DFT results

Formula & Space group & Theory & Remark & Electron effective mass m* [mₑ] \\
\hline
ScCsS₂O₈ & P3̄m1 & DFT (PBEsol) & doubtful & 1.18 \\
AlIn₆P₇ & R3m & DFT (PBEsol) & - & 0.07 \\
PtK₂F₄ & P4/mmm & DFT (PBEsol) & doubtful & 2.08 \\
AgLa₂P₂O & C2/m & optB88-vdW & doubtful: the gap is so narrow that the bands may be inverted & 0.33 \\
CaSrBa₂S₄ & P2/m & DFT (PBEsol) & doubtful & 0.42 \\
AlCuMg₂Se₄ & I4̄2m & SOGGA & - & 0.15 \\
InGa2P2Bi & Cm & HSE06 hybrid DFT & - & 0.04 \\
InGaI6 & C2 & rVV10 & - & 0.78 \\
MgInF₃ & Pm3̄m & vdW-DF-cx & - & 0.40 \\
OsRuFe2P8 & C2/m & WC & - & 1.17 \\
LaSi₂TaO₈ & I4̄ & r2SCAN meta-GGA & doubtful & 3.99 \\
Ba₄As₅P₇ & P1 & DFT-LDA & - & 0.62 \\
Be₂HgCd₂S₅ & R3m & HSE06 hybrid DFT & - & 0.23 \\
InScN₂ & R3m & r2SCAN meta-GGA & - & 0.22 \\
Y3CuO6 & P2/m & r2SCAN+D3(BJ) & - & 1.53 \\
Mg₅SeTe₄ & I4̄m2 & r2SCAN meta-GGA & - & 0.24 \\
Hf3ZrO8 & P1 & DFT-LDA & - & 1.39 \\
Sr2ZrSnO6 & Pm & HSE06 hybrid DFT & - & 0.51 \\
AlInScN₃ & P3m1 & DFT (PBEsol) & - & 0.52 \\
Zn₃HgCd₂Te₆ & P3m1 & EV93 & - & 0.09 \\
GaAlSe₅ & I4̄ & AM05 & doubtful & 0.23 \\
Ir₃CoSb₄TeSe₃ & R3 & vdW-DF & - & 0.38 \\
Ag₂KSbCl₆ & R3̄ & DFT-LDA & - & 0.89 \\
Ga₂CaSiN₄ & I4̄2m & r2SCAN-L & - & 0.23 \\